First-principles data

Compound & Symmetry & Theory & Result \\
\hline
triclinic C$_{16}$H$_{19}$BrN$_{2}$O & P$\bar{1}$, #2 & r²SCAN+rVV10 & electron effective mass m$_{n}$* (density of states) 9.3 m₀; electron effective density of states (Nc) at 300 K 7.1e+20 cm⁻³; energy difference between the first and second conduction bands 0.14 eV; m$_{h}$* 19 m₀; density-of-states mass m$_{d}$* for holes 9.4 m₀; VB effective density of states at 300 K 7.3e+20 cm⁻³ \\
Cs2RbIrBr6 & Fm-3m & r²SCAN+rVV10 & electron effective mass m$_{n}$* (density of states) 1.5 m₀; electron effective density of states (Nc) at 300 K 4.8e+19 cm⁻³; energy difference between the first and second conduction bands 0.32 eV; m$_{h}$* 3.8 m₀; density-of-states mass m$_{d}$* for holes 13 m₀; VB effective density of states at 300 K 1.2e+21 cm⁻³ \\
monoclinic MgAs$_{2}$ & P2$_{1}$/c, #14 & r²SCAN+rVV10 & electron effective mass m$_{n}$* (density of states) 0.26 m₀; electron effective density of states (Nc) at 300 K 3.3e+18 cm⁻³; energy difference between the first and second conduction bands 0.49 eV; m$_{h}$* 0.77 m₀; density-of-states mass m$_{d}$* for holes 3.7 m₀; VB effective density of states at 300 K 1.8e+20 cm⁻³ \\
Rb3CdB5O10 & P21/c & r2SCAN meta-GGA & electron effective mass m$_{n}$* (density of states) 0.59 m₀; electron effective density of states (Nc) at 300 K 1.1e+19 cm⁻³; energy difference between the first and second conduction bands 0.13 eV; m$_{h}$* 6.9 m₀; density-of-states mass m$_{d}$* for holes 8.4 m₀; VB effective density of states at 300 K 6.2e+20 cm⁻³ \\
La12SnGe4S28 & P1 & r2SCAN meta-GGA & electron effective mass m$_{n}$* (density of states) 2.5 m₀; electron effective density of states (Nc) at 300 K 9.9e+19 cm⁻³; energy difference between the first and second conduction bands 0.51 eV; m$_{h}$* 5.9 m₀; density-of-states mass m$_{d}$* for holes 7.1 m₀; VB effective density of states at 300 K 4.7e+20 cm⁻³ \\
monoclinic RbMnPuSe$_{3}$ & P2$_{1}$/m, #11 & r²SCAN+rVV10 & electron effective mass m$_{n}$* (density of states) 14 m₀; electron effective density of states (Nc) at 300 K 1.3e+21 cm⁻³; CB1–CB2 separation within the CBM spin channel 0.00 eV; m$_{h}$* 1.4 m₀; density-of-states mass m$_{d}$* for holes 3.4 m₀; VB effective density of states at 300 K 1.6e+20 cm⁻³ \\
monoclinic GdAt$_{2}$Cl & C2/m, #12 & r²SCAN+rVV10 & electron effective mass m$_{n}$* (density of states) 40 m₀; electron effective density of states (Nc) at 300 K 6.4e+21 cm⁻³; CB1–CB2 separation within the CBM spin channel 0.02 eV; m$_{h}$* 0.98 m₀; in-plane hole effective mass m*$_{h}$,∥ 1.2 m₀; density-of-states mass m$_{d}$* for holes 1.1 m₀ \\
monoclinic KAgYBr$_{5}$ & C2/c, #15 & r²SCAN+rVV10 & electron effective mass m$_{n}$* (density of states) 0.75 m₀; electron effective density of states (Nc) at 300 K 1.6e+19 cm⁻³; energy difference between the first and second conduction bands 0.25 eV; m$_{h}$* 3.2 m₀; density-of-states mass m$_{d}$* for holes 2.7 m₀; VB effective density of states at 300 K 1.1e+20 cm⁻³ \\
AgInCl₄ & P-42c & r²SCAN+rVV10 & electron effective mass m$_{n}$* (density of states) 0.47 m₀; electron effective density of states (Nc) at 300 K 8.2e+18 cm⁻³; energy difference between the first and second conduction bands 0.73 eV; m$_{h}$* 4.0 m₀; density-of-states mass m$_{d}$* for holes 9.5 m₀; VB effective density of states at 300 K 7.3e+20 cm⁻³ \\
YIn2AlSe6 & C2/c & r²SCAN+rVV10 & electron effective mass m$_{n}$* (density of states) 0.71 m₀; electron effective density of states (Nc) at 300 K 1.5e+19 cm⁻³; energy difference between the first and second conduction bands 0.30 eV; m$_{h}$* 0.78 m₀; density-of-states mass m$_{d}$* for holes 0.92 m₀; VB effective density of states at 300 K 2.2e+19 cm⁻³ \\
hexagonal Ac$_{3}$NpO$_{6}$Cl$_{3}$ & P6$_{3}$/m, #176 & r2SCAN meta-GGA & electron effective mass m$_{n}$* (density of states) 4.2 m₀; electron effective density of states (Nc) at 300 K 2.2e+20 cm⁻³; CB1–CB2 separation within the CBM spin channel 0.22 eV; m$_{h}$* 12 m₀; density-of-states mass m$_{d}$* for holes 9.4 m₀; VB effective density of states at 300 K 7.2e+20 cm⁻³ \\
EuPSe3 & P21/c & r²SCAN+rVV10 & electron effective mass m$_{n}$* (density of states) 0.94 m₀; electron effective density of states (Nc) at 300 K 2.3e+19 cm⁻³; CB1–CB2 separation within the CBM spin channel 0.14 eV; E$_{CBM}$(opposite spin) − E$_{CBM}$ 0.05 eV; density-of-states mass m$_{d}$* for holes 36 m₀; VB effective density of states at 300 K 5.5e+21 cm⁻³ \\
monoclinic Sr$_{2}$PaCl$_{8}$ & C2/m, #12 & r²SCAN+rVV10 & electron effective mass m$_{n}$* (density of states) 5.3 m₀; electron effective density of states (Nc) at 300 K 3e+20 cm⁻³; CB1–CB2 separation within the CBM spin channel 0.00 eV; E$_{CBM}$(opposite spin) − E$_{CBM}$ 0.47 eV; density-of-states mass m$_{d}$* for holes 19 m₀; VB effective density of states at 300 K 2.1e+21 cm⁻³ \\
monoclinic AgCdGaTe$_{3}$ & Cm, #8 & r²SCAN+rVV10 & electron effective mass m$_{n}$* (density of states) 0.080 m₀; electron effective density of states (Nc) at 300 K 5.7e+17 cm⁻³; energy difference between the first and second conduction bands 1.63 eV; m$_{h}$* 0.40 m₀; density-of-states mass m$_{d}$* for holes 1.4 m₀; VB effective density of states at 300 K 4.1e+19 cm⁻³ \\
monoclinic VP$_{2}$O$_{7}$ & P2$_{1}$, #4 & r²SCAN+U & electron effective mass m$_{n}$* (density of states) 7.3 m₀; electron effective density of states (Nc) at 300 K 5e+20 cm⁻³; CB1–CB2 separation within the CBM spin channel 0.00 eV; E$_{CBM}$(opposite spin) − E$_{CBM}$ 0.84 eV; m$_{h}$* 5.1 m₀; density-of-states mass m$_{d}$* for holes 2.9 m₀ \\
triclinic C$_{10}$H$_{21}$ClCuN$_{3}$Si & P$\bar{1}$, #2 & r²SCAN+rVV10 & electron effective mass m$_{n}$* (density of states) 2.1 m₀; electron effective density of states (Nc) at 300 K 7.4e+19 cm⁻³; energy difference between the first and second conduction bands 0.32 eV; m$_{h}$* 20 m₀; density-of-states mass m$_{d}$* for holes 11 m₀; VB effective density of states at 300 K 9.6e+20 cm⁻³ \\